Computed values

## 4H-SiC [P6_3mc, No. 186], complex of the fluorine interstitial and vanadium substituting for silicon, 4H polytype, charge -2, spin 1, on the hexagonal site of Si, about Cs symmetry, nucleus: Si with 4 C at 1.82 to 1.90 Å, 3.11 Å from the atom with the most spin, mean of 2 alike
HSE06 hybrid DFT results
remark: the isotropic part lacks core polarization
²⁹Si HFC Axx (principal value of smallest magnitude): -10.9 MHz
²⁹Si A-tensor principal component of second-largest magnitude: -11.0 MHz
largest-magnitude principal value of the ²⁹Si hyperfine tensor: -13.1 MHz